At the r²SCAN level, BaLa4Si3O13 [P63] (remark: signs depend on the cell's orientation) shows a piezoelectric stress coefficient (e14) of 0.37 C/m², a piezoelectric stress coefficient (e15) of 0.27 C/m², a piezoelectric stress coefficient (e31) of 0.10 C/m² and a piezoelectric stress coefficient (e33) of -0.19 C/m².
According to r²SCAN, RuCaO4 [I41/amd] has a highest mode slope of 6.8 cm-1/GPa, a highest mode Gruneisen parameter of 0.59, a least Gruneisen parameter of modes from 50 cm-1 of -1.1 and a bulk modulus of 76 GPa.
According to r²SCAN+rVV10, BiMgSr2Sb [Cmc21] has a vibrational free energy (50 K) of 20 meV/atom, a vibrational free energy (100 K) of 13 meV/atom, a vibrational free energy (200 K) of -15 meV/atom, a vibrational free energy (298 K) of -54 meV/atom, a vibrational free energy (600 K) of -220 meV/atom and a vibrational free energy (1000 K) of -499 meV/atom.
According to r²SCAN+rVV10, Al2Ba3S6 [C2/c] has a mean phonon frequency (Ba) of 83 cm-1, a mean phonon frequency (Al) of 336 cm-1 and a mean phonon frequency (S) of 222 cm-1.